non-crystalline Ga-Zn oxide of metal composition Ga:Zn = 1:5, Zn atom (with a share of the trapped electrons; neighbours O at 1.95, 1.99 and 2.04 Å; nearest metal Zn at 2.41 Å; 1.83 Å from the defect) at an O vacancy holding one H (charge -1; as H on metal; the missing O was bonded to 4 Zn; nearest metals Zn at 1.6 Å, Zn at 1.8 Å, Zn at 1.8 Å, Zn at 2.5 Å and Zn at 3.4 Å) / LAK on r2SCAN geometries (remark: such values missed their lab check; a learned potential made the glass; metals trap two of the electrons, and in HSE06 such forms are almost never as stable as charge +1) / ⁶⁷Zn quadrupolar coupling constant C_Q: 13.0 MHz / electric field gradient asymmetry parameter: 0.14